According to DFT (LDA), a two-dimensional (2D) nanosheet of Zr2SnPtSe8 (uniaxial strain ε_xx = -1.6%, x ∥ shortest lattice vector) has an in-plane transverse strain of 0.429 %.
At the PBE+D3(BJ) level, Mo2S3Se (P3m1) (+1% [11-20] uniaxial strain, lateral dimensions fixed) (remark: doubtful) shows a total (electronic + ionic) dielectric constant of 13.5.
According to DFT (PBE), YScInN3 (P-3m1) (+3% equibiaxial strain in (0001), other strain components zero) has a CBM effective mass of 0.33 m_0.
According to DFT (PBE), InGaO3 (C2/m) (16 GPa) has a reciprocal of the direction-averaged inverse hole effective mass of 1.929 m_0.
According to PET-OMat-S (machine-learned potential), RuGe (Pm-3m) (uniaxial strain ε = -2.4% along [001]) has a lowest q = 0 optical phonon frequency ν_opt (minus sign if imaginary) of 161.7 1/cm.
At the DFT (PBE) level, Cr2WMoN4 (P3m1) (remark: doubtful) shows a DOS within ~0.4 eV of E_F of 0.591 states/eV per atom.
At the DFT (PBE) level, PtPd2NiGe4 (Pm) (-4.5% (001) biaxial strain) shows a cell parameter a of 5.435 angstrom, a b of 3.469 angstrom, a c-axis length of 6.544 angstrom, a crystal density of 10.19 g cm⁻³, an average nearest-neighbor distance of 2.446 angstrom and a min. Pd–1NN distance of 2.418 angstrom.
At the DFT (LDA) level, Li2Cl3 (R-3c) shows an average volume per atom of 17.1 Å³ per atom.